Simulation summary

r2SCAN gives an In atom (bonded to 6 O; 3.50 Å from the defect) at an O vacancy (charge 0; the missing O was bonded to 4 In; nearest metals In at 1.9 Å, In at 2.3 Å, In at 2.5 Å, In at 2.7 Å and Zn at 3.1 Å) in amorphous In-Zn-O with In:Zn = 5:1 (remark: such values missed their lab check, which had only other elements; a learned potential made the glass; it may ionize in a larger cell) a ¹¹⁵In quadrupolar coupling constant C_Q of -92 MHz and an electric field gradient asymmetry parameter of 0.68.
PBEsol gives the Cu_n cluster (n = 5) on silylated α-cristobalite SiO2(101) (OSiMe3 coverage 2.4 nm⁻², OH coverage 2.4 nm⁻²) (lowest-energy structure found, unreacted with the surface) (remark: the same calculation in r2SCAN+rVV10 missed its lab check; may include a change of the surface itself; an atom lies within the surface; rests on an intact structure that is metastable against reacting with the surface) a dissociation energy into adsorbed 3-atom and 2-atom clusters of 1.65 eV.
rev-vdW-DF2 predicts that Ir(CH2CHCH2)(CO)3 adsorbed on Ir(211) precovered with 7.7 CO per nm² (1.82 nm² cell) (remark: an adsorbed state may be short-lived; it may split as it lands) has a d_min(Ir_ads-Ir_surf) of 2.76 angstrom, a closest C(ads)–Ir(surf) contact of 1.97 angstrom, a closest H(ads)–Ir(surf) contact of 1.86 angstrom, a maximum C–C bond distance in the adsorbate of 1.48 angstrom, a C–H bond length in the adsorbate of 1.19 angstrom and a largest Ir-C bond length inside the adsorbate of 2.19 angstrom.
r2SCAN gives an O atom (bonded to 3 In and 1 Zn at 1.99 to 2.26 Å) in amorphous In-Ga-Zn oxide (In:Ga:Zn = 2:1:2) (defect-free, quenched sample 6) (remark: such values missed their lab check; a learned potential made the glass) an oxygen-17 quadrupolar coupling C_Q of -2.40 MHz and an electric field gradient asymmetry parameter of 0.61.
HSE06 gives Cr at the Zr position (CrZr) in ZrSiO4 (I4_1/amd, No. 141) a nearest-neighbour Cr–O distance, charge state +1 of 1.93 angstrom, an off-center displacement of Cr (charge state +1) of 0.25 angstrom, a nearest-neighbour Cr–O distance, charge state 0 of 1.94 angstrom, an off-center displacement of Cr (charge state 0) of 0.23 angstrom, a nearest-neighbour Cr–O distance, charge state -1 of 1.98 angstrom and an off-center displacement of Cr (charge state -1) of 0.39 angstrom.
PBEsol ΔSCF on r2SCAN+rVV10 geometries predicts that a C atom (bonded to H, 2 C and Ru; one of 10 alike) of intact adsorbed RuCp2 on a-HfO2 (6.7 F/nm²) (adsorbed at a surface density of 0.84 × 10¹⁴ per cm²) (remark: not checked against measurements; one small patch, and a learned potential made the glass; the surface is metastable, as it has a lower form) has a core-level C 1s binding-energy shift (relative to C bonded to H, 2 C and Ru in gaseous RuCp2) of 0.36 eV.
RPBE on rescaled r2SCAN geometries predicts that the Mo-H pair (Mo on Ru's site and interstitial H) in Ru (P63/mmc) (96-site supercell, 4.51 Å apart, sharing 1 host neighbour, H beside 6 Ru) (remark: not checked against measurements) has a binding energy of the complex (positive if association is favoured) of 0.009 eV.
RPA@PBEsol//r2SCAN+rVV10 predicts that the reaction O(surface) + H2S(g) → S(surface) + H2O(g) on initially bare α-Al2O3(1-102), after replacing 6.6 O per nm² by S (cell area 1.22 nm²) (remark: not checked against measurements; a rebuilt layer, which a real surface needn't reach) has a mean reaction energy between zero coverage and this coverage of 0.79 eV.